* TaVN [P3m1, No. 156], Nb dopant on a Ta site, site fraction 1/9: PBEsol density of states within about 0.4 eV of the Fermi level 0.500 states/eV per atom
* ZrAuZn4 [P6/mmm, No. 191]: PBEsol density of states within about 0.4 eV of the Fermi level 0.394 states/eV per atom
* Ta4WCr [P4/mmm]: PBEsol density of states within about 0.4 eV of the Fermi level 1.031 states/eV per atom
* Pt2PTe3 [P-3m1, No. 164]: optB88-vdW density of states within about 0.4 eV of the Fermi level 0.360 states/eV per atom
* MgPt5P [P4/mmm], C substituting for P, 1 in 4: OFR2 density of states within about 0.4 eV of the Fermi level 0.477 states/eV per atom
* Mg2VO4 [Fd-3m]: SCAN+rVV10 density of states within about 0.4 eV of the Fermi level 0.363 states/eV per atom, spin polarisation near the Fermi level 100 %, largest spin moment on one atom 1.022 μB
* Ti4TaV3Si8 [Pmm2, No. 25], neutral Ti vacancy (site 3 of 4), 32 atoms per supercell: rev-vdW-DF2 density of states within about 0.4 eV of the Fermi level 0.659 states/eV per atom
* Ca3Ni2Sn4 [C2/m, No. 12], Ga dopant on a Sn site (9-fold site), site fraction 1/16: HSE12 density of states within about 0.4 eV of the Fermi level 0.335 states/eV per atom